RPBE//r2SCAN+rVV10 predicts that the etch step (*O)2SiF2 + Cl2(g) → (*O)SiClF2 + *OCl (Cl2 breaking the Si-O back bond; once the site has reacted with 1 HF) on SiO2 (amorphous, free surface OH: 1.4 nm⁻²) (reacting Si: initial d(Si-F) = 1.58, 1.58 Å, d(Si-O) = 1.59, 1.61 Å, 1.61 Å bond broken, 1.45 nm² supercell) (remark: not checked against measurements; one patch of a glass that a learned potential made; one site of one small amorphous model; other bonds change too; the surface is metastable, as it has a lower form) has a reaction energy (from the separated reactants to the product) of 1.00 eV. r2SCAN on PBEsol geometries gives random substitution of silicon by molybdenum in molybdenum disilicide (I4/mmm) (defect concentration 9% on the Si sublattice, 5.8 per 100 sites overall, FM starting configuration) (remark: run without spin, though such a defect may be magnetic; this functional tends to overestimate metals' moments; relaxed without spin) a density of states at the Fermi level of 0.23 states/(eV atom). ωB97M-V//ωB97X-D3(BJ) predicts that gaseous NbCl5(OMe2) (name: pentachloro(dimethyl ether)niobium) has a Cl 3p share of the orbital emptied by vertical ionization of 100 % and a root-mean-square radius of the orbital emptied by vertical ionization of 2.3 Å. rev-vdW-DF2 predicts that the band of the symmetric Ir-O stretch of O bonded to two Ir and Ru (one mode per cell) at the reacting site after the step RuCp2 → Ru(C5H5)* + C5H5* on O/Ir(111) at θ = 1/4 ML, fcc hollow sites, (2×2) (1.0 nm² surface cell) (remark: not checked against measurements; the product may have lower forms) has an infrared intensity (per cell, field normal to the surface) of 0.1 km/mol. HSE06 gives the Mg_{Hf}-Mg_{Hf} complex in ferroelectric orthorhombic hafnia (charge -1, spin 1/2, about C1 symmetry, nucleus: O with 3 Hf at 2.12 to 2.21 Å and 1 Mg at 2.16 Å, 2.99 Å from the atom with the most spin) (remark: this charge is never the stable one; the electron may be partly the host's own) an isotropic ¹⁷O hyperfine coupling a of -3.21 MHz, an axial ¹⁷O hyperfine coupling b (A∥ = a + 2b) of -3.60 MHz, a quadrupole coupling eQVzz/h of ¹⁷O of 1.22 MHz, a field-gradient asymmetry η of 0.54, a net spin on the atom (in its Voronoi cell) of 0.019 electrons and a net s spin on the atom (in its PAW sphere) of 0.001 electrons. r2SCAN+rVV10 gives the etch step XeF2(g) → 2 F (each on 1 Ge) + Xe (near the surface, with no covalent bond to it) (XeF2 breaking its Xe-F bond) on bare Ge(111), with adatoms and rest atoms (2×2) (cell area 1.66 nm²) (remark: not checked against measurements) an adsorption energy before reaction (negative if bound) of -0.37 eV and a reaction energy (from the separated reactants to the product) of -5.22 eV. r2SCAN ΔSCF on r2SCAN+rVV10 geometries gives an O atom (in C2H3O; bonded to C, and to Pt of the surface) of reacted acetic acid (split into C2H3O (on O and Pt) and OH (on Pt)) on Pt(111), with a quarter layer of O in fcc hollows (2×2) (coverage 0.94 per nm²) (remark: other products may be lower) a core-level O 1s binding energy (from the Fermi level, calibrated to one measured line) of 530.83 eV. r2SCAN+rVV10 predicts that a C atom (in C2H6N; bonded to 3 H and N; one of 2 alike) of the adsorbed product of the step Sn(NMe2)4 → Sn(NMe2)3* + NMe2* on bare TiN(100) (coverage 0.86 per nm²) (remark: the product may have lower forms) has a shortest bond length C-H of 1.09 Å, a longest bond length C-H of 1.11 Å, a bond length C-N of 1.44 Å and a height above the adsorbate-free surface's top heavy atom of 2.9 Å. transition-state theory on rev-vdW-DF2//r2SCAN+rVV10 gives the ligand transfer O* + COF2 → O-COF* + F*, which hands F to a top Al atom (originally bonded to 3 O) on unmodified α-Al2O3(0001) surface (1.37 nm² supercell) (remark: not checked against measurements; a barrierless path may exist; a higher saddle may lie on the way; the saddle covers only a later part of the step) a log10 of the rate constant of crossing the barrier in s⁻¹ (from the adsorbed state, 150 °C) of 10.1, a log10 of the rate constant of crossing the barrier in s⁻¹ (from the adsorbed state, 250 °C) of 10.5 and a log10 of the rate constant of crossing the barrier in s⁻¹ (from the adsorbed state, 350 °C) of 10.8. r2SCAN+rVV10 predicts that the band of the C-C stretch of CH bonded to two C and Ru (mixed with the bend of CH bonded to two C and Ru; 2 modes per cell) at the reacting site after the step N-H* + Ru(EtCp)(dmpd) → N-Ru(EtCp)* + Hdmpd (dmpd = 2,4-dimethylpentadienyl) on β-Si3N4(0001) (NH2: 6.0 nm⁻², NH: 6.0 nm⁻²) (1.5 nm² surface cell) (remark: such values missed their lab check in r2SCAN+rVV10; the product may have lower forms) has a harmonic wavenumber of the band's lowest mode of 1375 cm-1 and a harmonic wavenumber of the band's highest mode of 1396 cm-1. r2SCAN gives the Ni_{Hf} defect in hafnium carbide (Fm-3m) (chemical potentials bounded by the elemental phases or spontaneous vacancy formation, competing compounds not considered) (remark: not checked against measurements) a solution energy (Hf-rich, Ni from bulk Ni) of 5.28 eV and a solution energy (C-rich, Ni from bulk Ni) of 3.83 eV. rev-vdW-DF2 predicts that solid Fe(C7H7O2)(C5H5) (C7H7O2 has SMILES COC([O-])=C1C=CC=C1) (molecular solid crystallizing in P21/c, primitive cell containing 8 formula units) has a density of 1.609 g/cm³ and a lattice constant along the unique axis of 5.888 Å. rev-vdW-DF2 predicts that the reaction Co(iPr-amd)2* → Co(CH3CH(CH2)NC(CH3)NCH(CH3)CH3)(iPr-amd)* + H* on Co/Si-terminated CoSi(100) precovered with 20.5 Co per nm² (1.56 nm² cell, iPr-amd: N,N'-diisopropylacetamidinate) (remark: this method missed its lab check on clean surfaces' barriers; the clean surface was searched harder than the layer) has an energy of the transition state less that on the clean surface, both relative to the gas of -0.48 eV. PBE0-D3(BJ)//ωB97X-D3(BJ) predicts that the gas-phase ion-pair formation e⁻ + La(NH2)(NEtMe)2 → La(NH2)(NEtMe)⁺ + NEtMe⁻ + e⁻ (remark: not checked against measurements) has a thermochemical threshold energy at 0 K of 7.46 eV. PBEsol predicts that the band of the antisymmetric deformation of SiH3 bonded to Ge (2 modes per cell) at the reacting site after the step SiH3CH3(g) → SiH3* + CH3* (at the two atoms of one dimer (bare Si and bare Ge)) on Si(001)-2×1 with all other surface sites capped by H (2.4 nm² surface cell) (remark: not checked against measurements; the product may have lower forms) has an infrared intensity (per cell, field normal to the surface) of 1.5 km/mol. r2SCAN gives a Ga atom (bonded to 5 O; 3.43 Å from the defect) at an O vacancy holding one H (charge +1; as H on metal; the missing O was bonded to 1 In and 3 Ga; nearest metals Ga at 1.9 Å, Ga at 2.1 Å, Ga at 2.5 Å, In at 2.5 Å and Ga at 3.2 Å) in amorphous phase of In-Ga-Zn-O with 1:4:1 cation stoichiometry (remark: not checked against measurements; a learned potential made the glass; without the cell's charged background, about 0.2 eV higher per unit of positive charge; with the core hole its sign may differ) an initial-state Ga 1s binding-energy shift (relative to its element's mean in the defect-free film) of 0.38 eV and an initial-state Ga 1s binding-energy shift (relative to the same atom without the defect) of 0.30 eV. B3LYP-D4/C-PCM gives the aqueous cleavage of the Si-O bond of Si(OH)2-O in the ring Si(OH)2O(SiH2O)4 (a cluster model of SiO2) by F⁻ with NH4⁺ (reactants plus 3 explicit H2O, preformed etchant complex conc. 1 M, associative mechanism) (remark: this method missed its lab check) a Gibbs energy rise at 25 °C (between the two points that set ωB97M-V's barrier) of 65.5 kJ/mol. HSE06 (relaxed in HSE06) predicts that interstitial H in amorphous In-Ga-Zn oxide (In:Ga:Zn = 3:2:1) (174-atom sample no. 3, Fermi level at the conduction band minimum, against ½H2) (remark: a learned potential made the glass; not checked against measurements; includes a lasting rearrangement of the glass) has a formation energy at the most stable site (charge -1, as a hydroxyl beside two trapped electrons) of 0.48 eV. rev-vdW-DF2 predicts that the CH2CCH* → CH2CC* + H* step on the (101) face of Al/Cu-terminated θ-CuAl2 has a C-H distance in the transition state (breaking bond) of 1.59 Å, a magnitude of the transition state's imaginary frequency (rigid slab) of 1186 cm-1, a net Bader charge on the adsorbate in the transition state of -2.61 e and a zero-point correction to the forward barrier of -0.19 eV. LAK on r2SCAN geometries predicts that an O atom (bonded to 2 Ga and 1 Zn; 2.71 Å from the defect) at interstitial H (charge -1; as H on metal; nearest metals Zn at 1.6 Å, Ga at 1.9 Å, Ga at 2.9 Å, Ga at 2.9 Å and Ga at 3.0 Å) in amorphous Ga-Zn oxide (Ga:Zn = 2:1) (remark: such values missed their lab check; a learned potential made the glass; usually not the lowest form at this charge) has a quadrupole coupling C_Q of ¹⁷O of 5.63 MHz. r2SCAN+rVV10 gives a surface Mo atom (bonded to 10 Mo, and to N of the adsorbate; 0.2 Å above the adsorbate-free surface's top heavy atom) beside intact adsorbed HfCp(NMe2)3 on clean Mo(110) (surface coverage 0.89 nm⁻²) (remark: partly dissociated, with a bond stretched by over 18%) a shortest bond length Mo-Mo of 2.69 Å, a longest bond length Mo-Mo of 3.21 Å and a bond length Mo-N (to the adsorbate) of 2.23 Å. ωB97M-V/SMD//B3LYP-D4 gives the cleavage of the silicon–bromine bond by aqueous F⁻ on a halogen-etched silicon surface modeled as a Si(SiH3)3–Br cluster (2 additional explicit H₂O, etchant at 1 mol L⁻¹, associative reaction path) (remark: this method missed its lab check; rough, as its top isn't a saddle) a gas-phase electronic part of the Gibbs energy barrier at 25 °C of -98.7 kJ/mol, a continuum solvation part of the Gibbs energy barrier at 25 °C of 71.6 kJ/mol, a zero-point part of the Gibbs energy barrier at 25 °C of 6.6 kJ/mol, a thermal enthalpy part of the Gibbs energy barrier at 25 °C of 2.9 kJ/mol and an entropic (-TΔS) part of the Gibbs energy barrier at 25 °C of 43.6 kJ/mol. LDA on r2SCAN+rVV10 geometries predicts that a shorted capacitor of polar (Pca21) HfO2 (001) between W(110) electrodes (8 cation planes thick, bcc W strained to fit the film, abrupt single-domain model, polarization counted from cubic fluorite, with 1 O added for each outermost cation at its top interface, polarized toward the top interface) (remark: not checked against measurements) has an out-of-plane electric field in the film (negative if it opposes the polarization) of 0.2 MV/cm. PBEsol gives orthorhombic antipolar Hf0.5Zr0.5O2 (space group No. 61, Pbca) containing gadolinium on 12.5% of its cation sites and charge-balancing oxygen vacancies on 3.12% of its O sites (polar-phase (001) in-plane lattice, ε_∥ = 0%, this phase in its lowest-energy epitaxial orientation, single quasirandom Hf14Zr14Gd4O62 supercell) (remark: not checked against measurements) an energy relative to the polar Pca21 film of 0.7 meV per formula unit.